DFT results

## a free-standing (101) film of 5 cation layers cut from tetragonal (P42/nmc) Hf0.5Zr0.5O2, indexed on a 3.6 × 3.6 × 5.2 Å cell, Hf and Zr in alternate planes, with 5 H2O taken up on each face per 45 Å² cell
LDA on r²SCAN+rVV10 geometries results
remark: the same calculation in r2SCAN+rVV10 missed its lab check
surface energy (mean of both faces, relative to the crystal and free H2O at 0 K): -1.04 J/m^2
adsorption energy per H₂O relative to the bare film (negative if favorable): -1.401 eV

## the reaction Ti(NH3)Br* → TiBr* + NH3* on N/Ti-terminated TiN(100)
harmonic transition-state theory on rev-vdW-DF2 results
remark: this method missed its lab check on barriers; a lower minimum than the products' lies just after the saddle
log10 of the reverse reaction rate per site in s⁻¹ at unit coverages and 300 °C: 10.8

## F on O's site in amorphous In-Ga-Zn oxide (In:Ga:Zn = 5:1:3), at an O site originally bonded to Ga at 1.79 Å, Zn at 1.88 Å, In at 2.10 Å, Fermi level at the conduction band minimum, against ½F2 and ½O2
HSE results
remark: a learned potential made the glass; not checked against measurements; one site in one model; in a larger cell the conduction band may take its electrons; includes a lasting rearrangement of the glass
formation energy at charge -1: 0.97 eV

## CuAu-I ordered In₀.₅Ga₀.₅As, Al hopping between interstitial positions, an ordered alloy, path: the lowest for long-range travel within one plane, charge +3
HSE results
remark: not checked against measurements
E_mig: 1.24 eV
migration volume (positive if pressure raises the barrier): -7.4 Å³
slope of migration energy vs. tensile biaxial strain in the (001) plane: 43 meV/%
lowest slope of migration energy versus tensile strain among orientations, uniaxial stress along [100] (tetragonal axes): 16 meV/%
max. dE_m/dε over orientations (uniaxial stress ∥ [100], tetragonal cell, tensile ε > 0): 26 meV/%

## tetragonal tungsten silicide (WSi₂) (space group I4/mmm), C11b-type, stress-relaxed [001] tensile test, constant hydrostatic P = 4 GPa, stress and strain referenced to the unstretched crystal at P
r²SCAN results
remark: past the first instability in r2SCAN
volume change at 10% tensile strain: 6.3 %
volume change at 12.5% tensile strain: 7.8 %
volume change at 15% tensile strain: 9.4 %
volume change at 17.5% tensile strain: 11.0 %
volume change at 20% tensile strain: 12.7 %
volume change at 22.5% tensile strain: 14.2 %

## gaseous CoO(OH)2, name: dihydroxooxocobalt
ωB97M-V//ωB97X-D3(BJ) results
remark: not checked against measurements; the double hybrid and the other functionals disagree
ionization energy without geometry relaxation: 10.70 eV

## the gas-phase dissociation SiH2Br⁺ → SiHBr⁺ + H
ωB97M-V//ωB97X-D3(BJ) results
remark: not checked against measurements
ΔE of dissociation at 0 K: 3.70 eV

## intermediate of the gas-phase reaction RuCp2 + Si(NH2)4 → Ru(NH2)Cp + Si(NH2)3(cyclo[CHCHCHCHCH]), singlet, with both the old and the new bonds; second reactant: a molecular model of an amino group; surface modeled: silicon nitride
ωB97X-D3(BJ) results
Ru-C internuclear distance for the bond broken in going from reactants to products: 2.20 Å
MBO of the Ru–C bond that breaks in the reaction: 1.15
Si-N internuclear distance for the bond broken in going from reactants to products: 1.95 Å
MBO of the Si–N bond that breaks in the reaction: 0.78
d(Ru–N) for the bond formed by the reaction: 2.09 Å
Mayer bond order of the Ru–N bond formed in the reaction: 0.57

## Si_Mo in free-standing monolayer MoSi₂N₄
r²SCAN+rVV10 results
remark: not checked against measurements
formation energy when neutral (from diamond-structure Si and bcc Mo): 4.37 eV

## gas-phase ion-pair formation e⁻ + CoCl2(NCMe) → CoCl(NCMe)⁺ + Cl⁻ + e⁻, NCMe: acetonitrile
r²SCAN-D4//ωB97X-D3(BJ) results
remark: not checked against measurements
minimum energy thermochemically required for the reaction at 0 K: 7.13 eV

## clean Si(001) 2×1, neutral Pb atom on Si's site, cell cross-section 2.36 nm² parallel to the surface
rev-vdW-DF2//r²SCAN+rVV10 results
remark: r2SCAN+rVV10 missed its lab check
segregation energy from layer 9 to layer 6, negative if favorable: -0.03 eV

## layered hexagonal (held flat) AlN with Lu on 8.33% of the cation sites, clamped to the wurtzite phase's (0001) plane at -3% biaxial strain, one quasi-random Al44Lu4N48 cell
HSE06 on r²SCAN+rVV10 geometries results
remark: not checked against measurements
total energy difference with respect to the wurtzite-phase film: 657.6 meV per formula unit